Computed values

* gaseous ReCl5, name: rhenium pentachloride: G0W0@ωB97X-D3(BJ)//ωB97X-D3(BJ) (remark: not checked against measurements) binding energy of occupied level 13 counted down from the HOMO, degenerate levels counted once 15.5 eV, binding energy of occupied level 14 counted down from the HOMO, degenerate levels counted once 24.5 eV, binding energy of occupied level 15 counted down from the HOMO, degenerate levels counted once 24.9 eV, binding energy of occupied level 16 counted down from the HOMO, degenerate levels counted once 25.9 eV, binding energy of occupied level 17 counted down from the HOMO, degenerate levels counted once 26.4 eV
* α-cristobalite SiO2(101) slab bearing 4.9 single silanols (≡Si-OH) per square nanometer of surface, band of the O-H stretch of hydrogen-bonded OH bonded to Si (one mode per cell) at the reacting site after the step O-Hf(C5H5)(NMe2)(OH)* + H2O → O-Hf(C5H5)(OH)2* + HNMe2 (earlier: HfCp(NMe2)3 binds at O-H and loses NMe2 as HNMe2, then H2O replaces the grafted group's NMe2 with OH, releasing HNMe2), 1.6 nm² supercell: PBEsol (remark: such values missed their lab check in r2SCAN+rVV10; the product may have lower forms) ν̃_harm 3078 cm-1
* a-InGaZnO (In:Ga:Zn = 3:2:1), O atom (of those within 4 Å) whose 1s level changes most at an O vacancy (charge +2): r²SCAN with a full core hole (remark: such values missed their lab check; a learned potential made the glass; some sites aren't minima in HSE06; some sites include a lasting rearrangement of the glass) mean O K-edge absorption onset over 36 sites (cross-section threshold 0.25 Mb, 1 eV broadening, calibrated to the measured ZnO peak) 531.82 eV, lowest O K-edge XAS onset energy among 36 sites (at a cross section of 0.25 Mb, broadened by 1 eV, aligned to the experimental ZnO peak) 530.45 eV, O K-edge onset (σ = 0.25 Mb, 1 eV broadening, calibrated to expt. ZnO peak, max. of 36 sites) 532.98 eV, spread (1 s.d.) of the X-ray absorption onset at the oxygen K edge among 36 sites 0.62 eV, mean O K-edge onset energy of the 4 sites coordinated by 2 In and 1 Ga (at a cross section of 0.25 Mb, 1 eV broadening, aligned to the experimental ZnO peak) 531.66 eV, photon energy at which the O K-edge absorption cross-section rises to 0.25 Mb (mean of the 5 sites where the absorber is bonded to 2 In, 1 Ga and 1 Zn, 1 eV broadening, calibrated on the experimental ZnO peak) 532.07 eV
* alpha-quartz GeO2 in P3121, Hf on Ge's site next to Hf on Ge's site, charge +1, spin 1/2, about C1 symmetry, nucleus: Hf with 4 O at 1.91 to 2.09 Å, part of the defect, 2.09 Å from the atom with the most spin: HSE06 (remark: a lower, rearranged state exists) Voronoi atomic spin population ρ -0.005 electrons, l = 0 projected spin population in the atom's PAW sphere -0.001 electrons, spin-up minus spin-down p occupation in the atom's PAW sphere 0.001 electrons, N_d↑ − N_d↓ in the atom's PAW sphere -0.010 electrons
* gas-phase ion-pair formation e⁻ + SbCl2(OtBu) → SbCl2⁻ + OtBu⁺ (rearranged) + e⁻: ωB97M-V//ωB97X-D3(BJ) (remark: not checked against measurements; a ground state's spin is unsure) thermochemical threshold E_th(0 K) 7.03 eV
* monoclinic HfO2 in P21/c, Si on Hf's site next to Ti on Hf's site, in its lowest form at each charge: DD-r²SCAN (remark: the spin is unsure; not checked against measurements) V_rel (q = -2, E_F = VBM) 5.5 Å3, trace of the relaxation volume tensor for q = -2, E_F at the CBM 3.0 Å3, rate of change of the formation energy with equibiaxial tensile strain in (001), charge -2, Fermi level at the top of the valence band -31 meV/%, linear coefficient of E_f(ε) for uniaxial stress in the [100] direction, ε > 0 in tension, charge state -2, ε_F at the VBM -134 meV/%
* the reaction Cu(hfac)(vtms)* → Cu(hfac)* + vtms* on Al-terminated θ-CuAl2(001) precovered with 1.6 hfac per nm², 1.83 nm² cell, hfac: hexafluoroacetylacetonate, vtms: vinyltrimethylsilane, SiC5H12: RPBE//rev-vdW-DF2 (remark: the surface itself rearranges; the layer rearranges into a higher form than its reference, and a lower one may exist; further bonds break past the saddle) apparent activation energy relative to the gas-phase reactant 1.16 eV
* gas-phase formation of Ti(CH3CH2O)Br3 and HBr from TiBr4 and CH3CH2OH by protonolysis: ωB97X-D3(BJ) activation entropy at 298 K and 1 bar relative to the separated reactants on the singlet surface -157.3 J/(mol K), ΔZPVE from the separated reactants to the singlet TS -11.6 kJ mol⁻¹
* hexagonal titanium carbosilicide (Ti3SiC2) in P63/mmc, vacancy-mediated beryllium diffusion, substitutional on the Si site, paired with V_Si: RPBE on r²SCAN geometries (remark: the same calculation in r2SCAN missed its lab check; diffusion in real samples may be far faster) Q with thermal equilibrium vacancies (relative to bulk Si) 2.73 eV
* AlN(0001), with three F for every four top Al atoms, C atom (bonded to 3 H and Ga, and to Al of the surface; C-Ga 2.10 Å, C-surface Al 2.08 Å) of intact adsorbed GaMe3, coverage 1.00 per nm²: r²SCAN on r²SCAN+rVV10 geometries (remark: the slab has an unscreened polarization field; at best metastable, as a reacted form is lower; a bond of the surface opens) ground-state Bader charge of C -0.95 e, q_Bader(C) with the core hole (hole charge included) -1.50 e, gain in QTAIM electron population of the adsorbate due to the core hole (exaggerates the charge transfer) 0.19
* aqueous-phase [Zr(C6H4NO2)(OH)3(H2O)], octahedral, singlet, ligand bound by 1 carboxyl O and 1 ring N; ligand, in any protonation state: picolinate: B3LYP-D4/C-PCM with 12 explicit outer waters mean Zr–O_carboxyl distance 2.186 Å, Zr–N(ligand ring) bond length (mean) 2.403 Å, average Zr–O(hydroxide) bond length 2.010 Å, mean Zr–O(water) bond distance 2.294 Å, total number of HBs donated to the outer solvating waters 5, H-bond count with outer waters (solute as acceptor) 5
* a-InGaO (In:Ga = 1:1), O atom (bonded to 3 In and 1 Ga; 3.17 Å from the defect) at interstitial H (charge -1; as H on metal; nearest metals In at 1.8 Å, In at 2.1 Å, Ga at 2.7 Å, In at 3.2 Å and Ga at 3.4 Å): r2SCAN (remark: not checked against measurements; a learned potential made the glass; usually not the lowest form at this charge; includes a lasting rearrangement of the glass; without the cell's charged background, about 0.2 eV higher per unit of positive charge; with the core hole its sign may differ) initial-state O 1s binding energy relative to the average for oxygen in the defect-free film -0.21 eV, initial-state O 1s core-level shift (CLS) from the same atom's binding energy in the pristine structure 0.17 eV